| compound | system | functional | remark | result |
|---|---|---|---|---|
| Al,F-codoped polar orthorhombic HfO₂ (Pca2₁) with Al on 6.25% of cation sites and F on 3.12% of anion sites | fully relaxed Hf₃₀Al₂O₆₂F₂ supercell, one special quasi-random structure | DFT (PBEsol) | - | one third of the trace of the static dielectric tensor at fixed strain 23.1; ε_11^S (static, a = long axis) 21.2; κ along b (static, fixed strain) 24.5; ε_c at fixed strain (static, polar axis) 23.6 |
| Pca2₁ Hf₀.₅Zr₀.₅O₂ with 6.25% Sc on cation sites, compensated by vacancies on 1.56% of O sites | (111) film, equibiaxial strain -2%, one SQS realization, cell contents Hf₁₅Zr₁₅Sc₂O₆₃ | DFT (PBEsol) | not checked against measurements | one third of the trace of the static dielectric tensor at fixed strain 22.9; low-frequency dielectric constant along the growth direction at constant strain 23.7; ⟨ε_∞⟩ 5.29; ε_11^S (static, a = long axis) 20.0; κ along b (static, fixed strain) 24.1; ε_c at fixed strain (static, polar axis) 24.6 |
| SrGeO₃ perovskite | fully relaxed, space group I4/mcm, pseudocubic a ≤ b ≤ c, single-domain response at constant strain, 0 K | DFT (PBEsol) | its symmetry isn't settled; the gap is narrow, which makes responses unsure | average static permittivity ⟨ε_s⟩ 22.5; static ε_r (E ∥ a) 22.0; static permittivity ε_b 22.0; static permittivity ε_c 23.4 |
| tetragonal (P42/nmc) ZrO2 with Al on 6.25% of the cation sites and Ta on 6.25% of the cation sites | stress-free, one quasi-random Zr28Al2Ta2O64 cell | r2SCAN+rVV10 | this method missed its lab check; the tetragonal cell is distorted, and is tetragonal only on average; the cell is held, and may deform if free; functionals disagree widely | one third of the trace of the static dielectric tensor at fixed strain 50.5; lowest principal clamped static permittivity ε^S 18.0; intermediate principal static dielectric constant (strain-clamped) 48.6; maximum principal value of the clamped static dielectric tensor (constant strain) 84.8 |
| rutile TiO₂ with 2 Ti replaced by La and 1 oxygen vacancy in a supercell of 8 formula units | lowest-energy ordering found, stress-free lattice, symmetry P1, ideal rutile axes chosen so that a ≤ b, single domain, mechanically clamped response at 0 K | r2SCAN+rVV10 with PBEsol's Born charges and ε∞ | this method missed its lab check; the rutile cell is probably only metastable; the rutile cell is partly reconstructed; undoped rutile TiO2 comes out much too soft | average static permittivity ⟨ε_s⟩ 23.8; static ε_r (E ∥ a) 22.7; static permittivity ε_b 23.4; static permittivity ε_c 25.2 |
| Al,F-codoped polar orthorhombic HfO₂ (Pca2₁) with Al on 3.12% of cation sites and F on 1.56% of anion sites | fully relaxed Hf₃₁AlO₆₃F supercell, one special quasi-random structure | r2SCAN+rVV10 | - | one third of the trace of the static dielectric tensor at fixed strain 20.8; ε_11^S (static, a = long axis) 18.3; κ along b (static, fixed strain) 22.5; ε_c at fixed strain (static, polar axis) 21.7 |
| Hf₀.₅Zr₀.₅O₂ in the tetragonal P42/nmc phase with 6.25% germanium and 6.25% titanium substitution on the cation sublattice | fully relaxed Hf₁₄Zr₁₄Ge₂Ti₂O₆₄ supercell, one special quasi-random structure | r2SCAN meta-GGA | the same calculation in r2SCAN+rVV10 missed its lab check; the tetragonal cell is distorted, and is tetragonal only on average; the cell is held, and may deform if free; functionals disagree widely | one third of the trace of the static dielectric tensor at fixed strain 44.9; lowest principal clamped static permittivity ε^S 18.1; intermediate principal static dielectric constant (strain-clamped) 52.3; maximum principal value of the clamped static dielectric tensor (constant strain) 64.3 |
| In/Ta co-substituted ZrO₂ (monoclinic, P21/c) with cation fractions of 12.5% and 12.5%, respectively | fully relaxed Zr₂₄In₄Ta₄O₆₄ supercell, one special quasi-random structure | DFT (PBEsol) | - | one third of the trace of the static dielectric tensor at fixed strain 21.2; lowest principal clamped static permittivity ε^S 17.1; intermediate principal static dielectric constant (strain-clamped) 22.4; maximum principal value of the clamped static dielectric tensor (constant strain) 24.0 |
| polar orthorhombic (Pca21) HfO2 with Ce on 6.25% of the cation sites | (001) film at -2% biaxial strain, one quasi-random Hf30Ce2O64 cell | DFT (PBEsol) | not checked against measurements | one third of the trace of the static dielectric tensor at fixed strain 22.0; low-frequency dielectric constant along the growth direction at constant strain 23.1; ⟨ε_∞⟩ 5.33; ε_11^S (static, a = long axis) 19.5; κ along b (static, fixed strain) 23.4; ε_c at fixed strain (static, polar axis) 23.1 |
| In/Ta co-substituted Hf₀.₅Zr₀.₅O₂ (monoclinic, P21/c) with cation fractions of 12.5% and 12.5%, respectively | fully relaxed Hf₁₂Zr₁₂In₄Ta₄O₆₄ supercell, one special quasi-random structure | DFT-LDA | - | one third of the trace of the static dielectric tensor at fixed strain 19.2; lowest principal clamped static permittivity ε^S 15.5; intermediate principal static dielectric constant (strain-clamped) 20.3; maximum principal value of the clamped static dielectric tensor (constant strain) 21.7 |
| Hf₀.₅Zr₀.₅O₂ in the tetragonal P42/nmc phase with 12.5% lutetium and 12.5% tantalum substitution on the cation sublattice | fully relaxed Hf₁₂Zr₁₂Lu₄Ta₄O₆₄ supercell, one special quasi-random structure | HSE06 hybrid DFT | the same calculation in r2SCAN+rVV10 missed its lab check | one third of the trace of the static dielectric tensor at fixed strain 42.4; lowest principal clamped static permittivity ε^S 21.8; intermediate principal static dielectric constant (strain-clamped) 43.9; maximum principal value of the clamped static dielectric tensor (constant strain) 61.5 |
| Pca2₁ Hf₀.₅Zr₀.₅O₂ with 12.5% Al on cation sites, compensated by vacancies on 3.12% of O sites | (001) film, equibiaxial strain 0%, one SQS realization, cell contents Hf₁₄Zr₁₄Al₄O₆₂ | r2SCAN+rVV10 | not checked against measurements; a more distorted form of the stress-free polar phase is lower; linear only in small fields | one third of the trace of the static dielectric tensor at fixed strain 37.1; low-frequency dielectric constant along the growth direction at constant strain 63.1; ε_11^S (static, a = long axis) 20.4; κ along b (static, fixed strain) 27.9; ε_c at fixed strain (static, polar axis) 63.1 |
| rutile-phase TiO₂ doped substitutionally with 1 N in place of O and interstitially with 1 H per 16 formula units | lowest-energy config. found, zero-stress cell, s.g. Cm, ideal-rutile axes a ≤ b, monodomain, const. strain, 0 K | DFT-LDA | the same calculation in r2SCAN+rVV10 missed its lab check; the rutile cell can't hold a distortion that may lower it; undoped rutile TiO2 comes out much too soft | average static permittivity ⟨ε_s⟩ 182; static ε_r (E ∥ a) 130; static permittivity ε_b 161; static permittivity ε_c 256 |
| Sn-doped monoclinic HfO₂ (P21/c) with 3.12% of cation sites doped and uncompensated O vacancies on 1.56% of O sites | fully relaxed Hf₃₁SnO₆₃ supercell, one special quasi-random structure | r2SCAN+rVV10 | not checked against measurements | one third of the trace of the static dielectric tensor at fixed strain 18.1; ⟨ε_∞⟩ 4.70; lowest principal clamped static permittivity ε^S 14.9; intermediate principal static dielectric constant (strain-clamped) 19.0; maximum principal value of the clamped static dielectric tensor (constant strain) 20.4 |
| perovskite-type SrTiO₃ in which barium replaces 1 of the strontium atoms in 4 formula units | (001) film clamped to the lattice of SrMoO3, space group Pmm2, pseudocubic axes a ≤ b, single domain at 0 K and fixed strain | r2SCAN+rVV10 with PBEsol's Born charges and ε∞ | this method missed its lab check; for one orientation of the dopants; the cell is polar, so this may be a frozen ferroelectric's response; omits the quantum motion that keeps real SrTiO3 non-polar | average static permittivity ⟨ε_s⟩ 132; out-of-plane static dielectric constant 238; static ε_r (E ∥ a) 79.1; static permittivity ε_b 79.1; static permittivity ε_c 238 |
| Pca2₁ Hf₀.₅Zr₀.₅O₂ with 12.5% Gd on cation sites, compensated by vacancies on 3.12% of O sites | (111) film, equibiaxial strain -2%, one SQS realization, cell contents Hf₁₄Zr₁₄Gd₄O₆₂ | DFT (PBEsol) | not checked against measurements | one third of the trace of the static dielectric tensor at fixed strain 24.1; low-frequency dielectric constant along the growth direction at constant strain 25.2; ⟨ε_∞⟩ 5.18; ε_11^S (static, a = long axis) 21.1; κ along b (static, fixed strain) 24.9; ε_c at fixed strain (static, polar axis) 26.2 |
| P42/nmc-phase ZrO₂ with 6.25% Gd and 6.25% Sc cation substitution, compensated by vacancies on 3.12% of the O sites | fully relaxed Zr₂₈Gd₂Sc₂O₆₂ supercell, one special quasi-random structure | DFT-LDA | the same calculation in r2SCAN+rVV10 missed its lab check | one third of the trace of the static dielectric tensor at fixed strain 33.7; lowest principal clamped static permittivity ε^S 26.5; intermediate principal static dielectric constant (strain-clamped) 32.4; maximum principal value of the clamped static dielectric tensor (constant strain) 42.1 |
| perovskite SrTiO3 | (001) film clamped to the lattice of CaRuO3, space group I4cm, pseudocubic axes a ≤ b, single domain at 0 K and fixed strain | r2SCAN+rVV10 with PBEsol's Born charges and ε∞ | this method missed its lab check; the cell is polar, so this may be a frozen ferroelectric's response; omits the quantum motion that keeps real SrTiO3 non-polar | average static permittivity ⟨ε_s⟩ 86.0; out-of-plane static dielectric constant 55.0; static ε_r (E ∥ a) 101; static permittivity ε_b 101; static permittivity ε_c 55.0 |
| Al/Ta co-substituted HfO₂ (monoclinic, P21/c) with cation fractions of 6.25% and 6.25%, respectively | epitaxially strained to the (001) plane of the polar phase at -2% biaxial strain, in its own lowest-energy orientation, single Hf₂₈Al₂Ta₂O₆₄ SQS | DFT-LDA | not checked against measurements | one third of the trace of the static dielectric tensor at fixed strain 17.4; clamped out-of-plane static dielectric constant with the long axis normal to the film and the 2-fold axis in-plane 14.8; ⟨ε_∞⟩ 5.03; lowest principal clamped static permittivity ε^S 14.5; intermediate principal static dielectric constant (strain-clamped) 18.5; maximum principal value of the clamped static dielectric tensor (constant strain) 19.1 |
| rutile TiO2 | (111) film clamped to the lattice of IrO2, space group C2/m, the ideal rutile cell's axes a ≤ b, single domain at 0 K and fixed strain | r2SCAN+rVV10 with PBEsol's Born charges and ε∞ | this method missed its lab check; functionals disagree on whether it's polar; its symmetry isn't settled; undoped rutile TiO2 comes out much too soft | average static permittivity ⟨ε_s⟩ 248; out-of-plane static dielectric constant 241; static ε_r (E ∥ a) 133; static permittivity ε_b 133; static permittivity ε_c 476 |
| Hf₀.₅Zr₀.₅O₂:La,Ce (P21/c monoclinic), La on 6.25% and Ce on 3.12% of cation sites, compensating vacancies on 1.56% of O sites | fully relaxed Zr₁₅Hf₁₄La₂CeO₆₃ supercell, one special quasi-random structure | r2SCAN meta-GGA | - | one third of the trace of the static dielectric tensor at fixed strain 20.7; lowest principal clamped static permittivity ε^S 17.4; intermediate principal static dielectric constant (strain-clamped) 21.6; maximum principal value of the clamped static dielectric tensor (constant strain) 22.9 |
| Ge-doped m-HfO₂ (P21/c), 18.8 cat% Ge | fully relaxed Hf₂₆Ge₆O₆₄ supercell, one special quasi-random structure | r2SCAN meta-GGA | the monoclinic phase is strongly distorted | one third of the trace of the static dielectric tensor at fixed strain 18.0; lowest principal clamped static permittivity ε^S 15.0; intermediate principal static dielectric constant (strain-clamped) 18.5; maximum principal value of the clamped static dielectric tensor (constant strain) 20.3 |
| P42/nmc tetragonal HfO₂, Mg on 3.12% of cation sites, compensating O vacancies on 1.56% of O sites | epitaxially strained to the (111) plane of the polar phase at -1% biaxial strain, in its own lowest-energy orientation, single Hf₃₁MgO₆₃ SQS | r2SCAN meta-GGA | the same calculation in r2SCAN+rVV10 missed its lab check; the tetragonal cell is distorted, and is tetragonal only on average | one third of the trace of the static dielectric tensor at fixed strain 34.6; static permittivity normal to the film at fixed strain, with its fourfold axis at about 55° to the film's normal 30.1; lowest principal clamped static permittivity ε^S 19.9; intermediate principal static dielectric constant (strain-clamped) 34.9; maximum principal value of the clamped static dielectric tensor (constant strain) 49.0 |
| monoclinic (P21/c) HfO2 with La on 6.25% of the cation sites and compensating vacancies on 1.56% of the O sites | clamped to the polar phase's (001) plane at +3% biaxial strain, in its own lowest orientation, one quasi-random Hf30La2O63 cell | DFT (PBEsol) | not checked against measurements | one third of the trace of the static dielectric tensor at fixed strain 19.6; out-of-plane static dielectric constant at constant strain, long and twofold axes lying in the film plane 21.7; ⟨ε_∞⟩ 4.91; lowest principal clamped static permittivity ε^S 16.9; intermediate principal static dielectric constant (strain-clamped) 20.3; maximum principal value of the clamped static dielectric tensor (constant strain) 21.8 |
| Gd/Nb co-substituted ZrO₂ (monoclinic, P21/c) with cation fractions of 6.25% and 6.25%, respectively | fully relaxed Zr₂₈Gd₂Nb₂O₆₄ supercell, one special quasi-random structure | DFT (PBEsol) | - | one third of the trace of the static dielectric tensor at fixed strain 21.7; lowest principal clamped static permittivity ε^S 17.4; intermediate principal static dielectric constant (strain-clamped) 22.8; maximum principal value of the clamped static dielectric tensor (constant strain) 24.8 |
| ZrO₂:Yb (12.5 cat%) in the monoclinic P21/c phase with compensating V_O on 3.12% of sites | fully relaxed Zr₂₈Yb₄O₆₂ supercell, one special quasi-random structure | DFT-LDA | - | one third of the trace of the static dielectric tensor at fixed strain 18.4; lowest principal clamped static permittivity ε^S 15.7; intermediate principal static dielectric constant (strain-clamped) 19.4; maximum principal value of the clamped static dielectric tensor (constant strain) 20.2 |
| ZrO₂ in the tetragonal P42/nmc phase with 3.12% gallium and 3.12% tantalum substitution on the cation sublattice | fully relaxed Zr₃₀GaTaO₆₄ supercell, one special quasi-random structure | r2SCAN meta-GGA | the same calculation in r2SCAN+rVV10 missed its lab check; linear only in small fields | one third of the trace of the static dielectric tensor at fixed strain 70.6; lowest principal clamped static permittivity ε^S 18.4; intermediate principal static dielectric constant (strain-clamped) 93.5; maximum principal value of the clamped static dielectric tensor (constant strain) 100.1 |
| HfO₂ in the polar orthorhombic Pca2_1 structure doped with Sn at 3.12% of cation sites and containing uncompensated O vacancies at 3.12% of O sites | fully relaxed Hf₃₁SnO₆₂ supercell, one special quasi-random structure | DFT-LDA | not checked against measurements | one third of the trace of the static dielectric tensor at fixed strain 21.8; ⟨ε_∞⟩ 5.50; ε_11^S (static, a = long axis) 19.7; κ along b (static, fixed strain) 23.2; ε_c at fixed strain (static, polar axis) 22.6 |
| a (100) superlattice of rutile TiO2 and SnO2 | 1 and 3 cation planes in turn, stress-free, space group P2, the ideal rutile cell's axes, single domain at 0 K and fixed strain | r2SCAN+rVV10 with PBEsol's Born charges and ε∞ | this method missed its lab check; undoped rutile TiO2 comes out much too soft | average static permittivity ⟨ε_s⟩ 17.4; out-of-plane ε_s 15.1; static ε_r (E ∥ a) 15.1; static permittivity ε_b 16.8; static permittivity ε_c 20.2 |
| Pca2₁ HfO₂ with 3.12% Sr on cation sites, compensated by vacancies on 1.56% of O sites | fully relaxed Hf₃₁SrO₆₃ supercell, one special quasi-random structure | DFT (PBEsol) | - | one third of the trace of the static dielectric tensor at fixed strain 22.4; ε_11^S (static, a = long axis) 20.2; κ along b (static, fixed strain) 24.1; ε_c at fixed strain (static, polar axis) 23.0 |
| (Dy, F) co-doped rutile TiO₂ with 1 Dy replacing Ti and 1 F replacing O in 8 formula units | lowest-energy config. found, zero-stress cell, s.g. Cm, ideal-rutile axes a ≤ b, monodomain, const. strain, 0 K | r2SCAN+rVV10 with PBEsol's Born charges and ε∞ | this method missed its lab check; undoped rutile TiO2 comes out much too soft | average static permittivity ⟨ε_s⟩ 66.9; static ε_r (E ∥ a) 69.1; static permittivity ε_b 69.1; static permittivity ε_c 62.6 |
| tetragonal (P42/nmc) ZrO2 with La on 6.25% of the cation sites and Nb on 6.25% of the cation sites | clamped to the polar phase's (001) plane at -2% biaxial strain, in its own lowest orientation, one quasi-random Zr28La2Nb2O64 cell | DFT-LDA | the same calculation in r2SCAN+rVV10 missed its lab check | one third of the trace of the static dielectric tensor at fixed strain 36.8; mechanically clamped static dielectric constant in the film's thickness direction, with the fourfold axis in that direction 27.7; lowest principal clamped static permittivity ε^S 27.6; intermediate principal static dielectric constant (strain-clamped) 32.2; maximum principal value of the clamped static dielectric tensor (constant strain) 50.7 |